DFT results

- Hf₃S₃Se₂Te (P3m1): r²SCAN+D3(BJ) lattice parameter a 3.720 Å, lattice parameter c 18.48 Å, D_calc 6.875 g/cc, average nearest-neighbor distance 2.620 Å, minimum distance from Se to its nearest neighbors 2.659 Å, d_max from Se to its first coordination shell 2.663 Å
- CrRu₂In (R-3m): DFT (PBEsol) (remark: not the ground state) lattice parameter a 4.332 Å, lattice parameter c 10.66 Å, D_calc 10.62 g/cc, average nearest-neighbor distance 2.653 Å